At the GGA-PBEsol level, the band of the Si-O stretch of OH bonded to Si (mixed with the motion of the slab's own bonds; bend of OH bonded to Si; the 2nd highest in wavenumber of 3 such; 2 modes per cell) at the reacting site after the step O-H* + HfCl4 → O-HfCl3* + HCl on α-quartz SiO2(10-10) with 7.6 vicinal silanols per nm² (1.3 nm² cell) (remark: the product may have lower forms) shows an average bond length for the stretching mode of 1.638 Å.